DFT results

## Al6GaScN8 (No. 1)
PW91 results
remark: doubtful: it includes the strain energy of another functional's geometry
energy of mixing from GaAl3N4 and ScAl3N4 in the Cm structure: 5.218 meV/atom